We ran rev-vdW-DF2 on Al(CH$_{3}$)$_{2}$ClF* + TaF$_{4}$* -> Ta(CH$_{3}$)F$_{4}$* + Al(CH$_{3}$)ClF* on Al-terminated Al$_{3}$Ta (110) (remark: this method missed its lab check; the saddle is only one stage's, and another may be higher; the barrier may be too low, as DFT didn't follow the whole path; DFT didn't follow the whole path) and found that its reaction barrier referenced to the separately adsorbed reactants is 1.14 eV.
When one CO molecule in regular-density glassy SiO$_{2}$ (structure created by bond switching) (saddle point at a single cell's diffusion bottleneck, in an Si8O8 ring, centered 2.01 Å from the closest atom of the guest-free glass, closest contact d(C–O) = 2.48 Å) is calculated with r2SCAN+rVV10 (remark: the glass is a bond-switching model), the overall charge on the molecule by Bader partitioning is -0.02 e, the length of the intramolecular bond (r$_{intra}$) is 1.140 Å, the max. atomic displ. (host atoms) is 0.51 Å and the strain energy E$_{strain}$ of the host glass is 0.48 eV.
We ran harmonic transition-state theory on RPBE//rev-vdW-DF2 on the bond scission of adsorbed Al(CH$_{3}$)Cl that gives Al(CH$_{3}$)* and Cl* on molybdenum (111) and found that its log10(k$_{1}$/s⁻¹), forward step, T = 200 °C is 11.1, its log10(k$_{1}$/s⁻¹), forward step, T = 300 °C is 11.4, its log10(k$_{1}$/s⁻¹), forward step, T = 400 °C is 11.6 and its common logarithm of the rate constant of the back reaction in s⁻¹ per site, at 300 °C and unit coverages is 9.6.
When the gas-phase reaction W(NtBu)2H(NMe2) → W(NtBu)2 + HNMe2 is calculated with transition-state theory on CCSD(T)//PBE0-D3(BJ) (remark: not checked against measurements; the saddle lies below the separated products), the log10 of the HPL rate constant k∞ in s⁻¹ at 200 °C is -16.0, the log10 of the HPL rate constant k∞ in s⁻¹ at 300 °C is -10.0 and the log10 of the HPL rate constant k∞ in s⁻¹ at 400 °C is -5.7.
We ran scalar-relativistic r2SCAN on the Cu + W system (two neutral atoms in free space) (lowest state found, E(AB) − E(A) − E(B)) (remark: not checked against measurements) and found that its E$_{int}$ at R = 0.8 Å is 414.3 eV and its E$_{int}$ at R = 0.9 Å is 242.9 eV.
When the Mn$_{\mathrm{Ga}}$–V$_{\mathrm{Ga}}$ pair in α-GaN (spin-polarized, total moment 4 μB at charge state +1 and 5 μB at charge state 0) is calculated with r2SCAN (remark: the spin is unsure; a lower electronic state was found; such energies were too low in their lab check), the vertical emission energy for radiative capture of an electron by the defect in charge state +1 is 0.72 eV, the vertical optical ionization energy, electron to the conduction band, initial charge state 0 is 1.99 eV, the vertical emission energy for radiative capture of a hole by the defect in charge state 0 is 0.38 eV and the vertical optical ionization energy, hole to the valence band, initial charge state +1 is 1.64 eV.
We ran ωB97X-D3(BJ) on the gas-phase addition Mo((CH3)3CN)2(N(CH3)2)2 + NH3 → Mo((CH3)3CNH)((CH3)3CN)(N(CH3)2)2(NH2) and found that its charge on the molybdenum centre in the product by Hirshfeld partitioning is 0.81 e.
When polar orthorhombic (Pca21) ZrO2 with Al on 6.25% of the cation sites and compensating vacancies on 1.56% of the O sites ((111) film at +2% biaxial strain, one quasi-random Zr30Al2O63 cell, single domain, axis 1 the long one and 3 along the polarization as counted from fluorite) is calculated with PBEsol (remark: not checked against measurements; functionals disagree widely), the effective d$_{33}$ of a film clamped by its substrate, along the film normal is 3.13 pm/V.
When a C atom (bonded to H, N and C; one of 2 alike) of intact adsorbed pyridine on clean GaAs(110) surface (at a coverage of 0.74/nm²) is calculated with HSE06 ΔSCF on r2SCAN+rVV10 geometries (remark: its lab check passed, but had no case like this; less sure, as electrons probably drifted into a level that the hole pulls down), the BE(C 1s) relative to E$_{vac}$ of the surface prior to adsorption (single-line experimental calibration) is 291.12 eV.
We ran PBE0-D3(BJ)//ωB97X-D3(BJ) on gas-phase negative ion formation via e⁻ + IF$_{6}$ → IF$_{5}$ + F⁻ (remark: not checked against measurements) and found that its thermodynamic energy threshold E$_{thr}$ at 0 K is -2.08 eV.
When (cyclopentadienyl)tris(dimethylamido)hafnium adsorbed on a full inhibitor layer of 1,3-dimethylimidazol-2-ylidene (bound by IMe → C5H7N2* + ½ H2; 3.4 per nm²), less one molecule per cell, on bare Cu(111) surface (A = 1.48 nm² per cell) is calculated with transition-state theory on r2SCAN+rVV10 (remark: not checked against measurements; with estimated vibrations), the Arrhenius activation energy of molecular desorption at 250 °C is 0.87 eV, the log10 of the desorption prefactor of the molecularly adsorbed species in s⁻¹ at 250 °C is 19.1, the log10 of the molecular desorption rate constant in s⁻¹ at 150 °C is 8.7, the log10 of the molecular desorption rate constant in s⁻¹ at 250 °C is 10.7 and the log10 of the molecular desorption rate constant in s⁻¹ at 350 °C is 12.0.
We ran transition-state theory on r2SCAN+rVV10 on MoCl5 adsorbed on a full inhibitor layer of 2,2,6,6-tetramethyl-3,5-heptanedione (enol) (bound by Hthd + NH2* → C11H19O2* + NH3; 1.7 per nm²) on amorphous Si3N4 with 4.3 NH2 and 4.3 NH per nm² (1.16 nm² cell) (remark: not checked against measurements; its electronic state is in doubt; one patch of a glass that a learned potential made; the slab has a lower form; with estimated vibrations) and found that its Arrhenius activation energy of molecular desorption at 400 °C is 0.63 eV, its log10 of the desorption prefactor of the molecularly adsorbed species in s⁻¹ at 400 °C is 16.4, its log10 of the molecular desorption rate constant in s⁻¹ at 250 °C is 10.3, its log10 of the molecular desorption rate constant in s⁻¹ at 400 °C is 11.7 and its log10 of the molecular desorption rate constant in s⁻¹ at 550 °C is 12.5.
We ran RPBE on rescaled r2SCAN geometries on a free-standing 3 nm thick (101) film of Al$_{2}$Cu in I4/mcm (atomic layers: 48, termination: Al on Cu (both faces), unrelaxed first interlayer spacing: 0.34 Å, temperature: 300 K, current direction: [1$\bar{1}$$\bar{1}$]) (remark: not checked against measurements) and found that its ballistic conductance per width G/W at -0.2 eV relative to the Fermi level is 23.0 G₀/nm, its ballistic conductance per width G/W at -0.1 eV relative to the Fermi level is 23.5 G₀/nm, its ballistic conductance per width G/W at +0.1 eV relative to the Fermi level is 22.0 G₀/nm and its ballistic conductance per width G/W at +0.2 eV relative to the Fermi level is 22.8 G₀/nm.
We ran HSE06 on Al$_{\mathrm{Y}}$ in cubic O$_{3}$Y$_{2}$ in Ia$\bar{3}$ (ground-state configuration in each charge state) (remark: the supercell may bias an open shell's anisotropy; unreliable, as a carrier is only weakly bound; not checked against measurements) and found that its CTL (0/-1) referenced to the valence band edge, cell volume changed hydrostatically by -1.5% is 5.380 eV, its CTL (0/-1) referenced to the valence band edge, cell volume changed hydrostatically by +1.5% is 5.288 eV, its ε(0/-1) − E$_{VBM}$ at -2% (001) biaxial strain, lowest-energy orientation is 5.380 eV, its ε(0/-1) − E$_{VBM}$ at +2% (001) biaxial strain, lowest-energy orientation is 5.248 eV, its ε(0/-1) − E$_{VBM}$ for the lowest-energy orientation under [110] uniaxial stress at -1% strain is 5.335 eV and its ε(0/-1) − E$_{VBM}$ for the lowest-energy orientation under [110] uniaxial stress at +1% strain is 5.316 eV.
As measured, AuGa2 (Fm-3m) has a = 6.063 Å (fluorite). When fluorite-type AuGa$_{2}$ is calculated with PBEsol, the lattice parameter along the a axis is 6.0855 Å.
When CSi in P6$_{3}$mc (4H phase, strain applied normal to the (0001) plane with in-plane lattice vectors fixed) is calculated with r2SCAN, the σ$_{true}$ at 16.5% tensile strain is 47.2 GPa and the σ$_{true}$ at 18% tensile strain is 45.3 GPa.
When SiH2Cl2 adsorbed on fluorinated wurtzite ZnO(10-10), with 11.9 F per nm² (coverage 0.75 per nm², reacted: split into SiH2FCl (with F from the surface, unbound) and Cl (on Zn), 1 Si-Cl bond opened) is calculated with r2SCAN+rVV10 (remark: not checked against measurements; the surface is metastable, as it has a lower form; other products may be lower), the E$_{ads}$ for reactive adsorption from the gas phase (negative if exothermic) is -1.51 eV.
We ran ωB97X-D3(BJ) on gaseous VF⁺ (quartet, cation of: vanadium monofluoride) and found that its Hirshfeld charge on V is 1.19 e, its Hirshfeld charge on F is -0.19 e, its V Hirshfeld spin population is 2.96 and its F Hirshfeld spin population is 0.04.
We ran rev-vdW-DF2//r2SCAN+rVV10 on RuO4 adsorbed on a full inhibitor layer of 1,3-dimethylimidazol-2-ylidene (bound by IMe → C5H7N2* + ½ H2; 3.8 per nm²) on bare Ru(0001) surface (A = 1.57 nm² per cell) (remark: not checked against measurements; the adsorbed precursor is ionized, so this holds only at about one per cell) and found that its ΔE$_{ads}$ for the molecularly adsorbed state (negative = stable) is -1.89 eV.
When SiHFCl$_{2}$⁺ → SiHFCl⁺ + Cl (gas phase) is calculated with ωB97M-V//ωB97X-D3(BJ) (remark: not checked against measurements), the E$_{diss}$ at 0 K is 1.31 eV.
When Cu$_{\mathrm{i}}$ in m-HfO$_{2}$ (spin-polarized, total moment 0 μB at charge state +3 and 1 μB at charge state +2) is calculated with HISS (remark: such values missed their lab check), the vertical emission energy for radiative capture of an electron by the defect in charge state +3 is 4.48 eV.
We ran RPBE//rev-vdW-DF2 on the reaction CH$_{3}$NC* → CH$_{2}$NC* + H* on Ru/Si-terminated CsCl-type RuSi(110) (remark: not checked against measurements) and found that its ΔE of reaction with adsorbates at infinite separation is 1.30 eV.
We ran HSE06 on r2SCAN geometries on an O atom (bonded to 2 In and 2 Zn; 3.70 Å from the defect) at an O vacancy (charge 0; the missing O was bonded to 1 In, 1 Ga and 1 Zn; nearest metals Ga at 1.6 Å, In at 2.4 Å, Zn at 2.5 Å, Zn at 2.8 Å and In at 3.0 Å) in amorphous InGaZnO$_{4}$ generated with a cooling rate of 270 K/ps (remark: such values missed their lab check; a learned potential made the glass; it may ionize in a larger cell) and found that its C_Q(¹⁷O) is 2.59 MHz.
When bis(ethylcyclopentadienyl)ruthenium adsorbed on Cu$_{2}$O(100) surface bearing 5.6 bridging OH groups per nm², representing the native oxide of copper (A = 1.43 nm² per cell) is calculated with transition-state theory on HSE06-D3(BJ)//r2SCAN+rVV10 (remark: not checked against measurements), the Arrhenius activation energy of molecular desorption at 250 °C is 1.15 eV, the log10 of the molecular desorption rate constant in s⁻¹ at 150 °C is 4.0, the log10 of the molecular desorption rate constant in s⁻¹ at 250 °C is 6.6, the log10 of the molecular desorption rate constant in s⁻¹ at 350 °C is 8.4 and the log10 of the molecular desorption rate constant in s⁻¹ at 450 °C is 9.6.